RPBE at r2SCAN's lattice gives a vacancy–H defect pair (V_{O}–H_{i}) in bromellite (BeO) (C1-symmetric defect with net charge -3) a bond length H-Be (the shortest at the defect, 104-site cell, one k-point) of 1.361 Å.